DFT results

[PBE+D3(BJ)] Sb2Se3 (Pnma), sheet, 2 layers: mean distance to the nearest neighbour = 2.675 Å, height between the outermost atoms = 11.22 Å, mean spacing of the layers = 5.962 Å
[LDA] ordered Cd0.5Zn0.5O (P-4m2), point defect F_i (q = 0), 32-atom cell: net spin moment of the cell = 0.964 μB, largest spin moment on one atom = 0.199 μB